{"compound": "In3Ga3Sb2As4", "space_group": "Pm", "method": "MACE-MPA-0 (machine-learned potential)", "average volume per atom [A^3/atom]": 28.8}
{"compound": "rhombohedral MgHgBe₃S₅", "space_group": "R3m", "method": "PET-OMat-S (machine-learned potential)", "polycrystalline shear modulus in the Voigt-Reuss-Hill approximation [GPa]": 35.62, "Young's modulus (Voigt–Reuss–Hill average) [GPa]": 91.07, "isotropic Poisson ratio (VRH)": 0.279, "vL (polycrystal) [km s⁻¹]": 5.564, "vt (polycrystal) [km s⁻¹]": 3.083, "elastic-constant Debye temperature TD [K]": 388.2}
{"compound": "orthorhombic WMoPtSi₃", "space_group": "Amm2", "method": "TPSS", "DOS near EF (about ±0.2 eV) [states/eV per atom]": 0.697}
{"compound": "hexagonal RhCo", "space_group": "P-6m2", "method": "WC+SOC", "DOS near EF (about ±0.2 eV) [states/eV per atom]": 1.223, "mean magnitude of the group velocity on the Fermi surface [10⁵ m/s]": 2.983, "highest spin magnetic moment among all atomic sites [Bohr magnetons]": 1.913}